Computed values

- bare Ir(111) substrate, ordered monolayer of the phosphonic acid C12H27O3P (R-PO(OH)2 → RPO3* + H2, R = dodecyl), 4.49 molecules/nm², 2 per cell: optB88-vdW on rev-vdW-DF2 geometries (remark: this kind of calculation missed its lab check; such changes were mostly too negative; noisy by about 0.05 eV) Φ_coated − Φ_uncoated -1.77 eV
- AlSb (space group F4̄3m, cubic), Sb-on-Al substitution in the Sb core of the 90° partial dislocation (Shockley type), Burgers vector 1/6⟨112⟩, line along ⟨110⟩, glide plane (111), core structure: glide set, with the double-period reconstruction, one defect per 17.5 Å of line: r²SCAN (remark: this method missed its lab check in Si; includes the potential of a charged line, which depends on the cell) binding energy to the dislocation (positive = attractive) for a mid-gap Fermi level, charge state -2 at the core and +1 in the bulk 1.61 eV, defect–dislocation binding energy for q = -1, positive for attraction 2.15 eV, defect–dislocation binding energy for q = -2, positive for attraction 3.12 eV
- SiH₃ adsorbed on the N(CH₃)₂-precovered Si-terminated NbSi₂(101̄2) surface (3.9 N(CH₃)₂/nm²), lateral cell area: 1.53 nm²: optB88-vdW//rev-vdW-DF2 (remark: the same calculation in rev-vdW-DF2 missed its lab check on clean surfaces) E_f (vs. SiH₄(g), H₂(g)) -0.39 eV, weakening of adsorption relative to the clean surface (positive if weaker) 0.46 eV
- fluorinated anatase TiO₂(001) with 4.7 terminal F per nm², after adsorption of 6.2 HF per nm², A = 1.28 nm² per surface cell: r²SCAN+rVV10 (remark: a rebuilt layer, which a real surface needn't reach) mean net atomic charge (Bader) before modification, surface Ti that gains 2 added F neighbours 2.34 e, avg. Bader partial charge, surface Ti carrying 2 added F, after modification 2.44 e, mean Ti–O back-bond length before modification, for back bonds that stay intact, surface Ti bonded to 2 of the added F 1.936 angstrom, average backbond length to O after the modification for surface Ti bound to 2 of the added F (intact backbonds only) 1.934 angstrom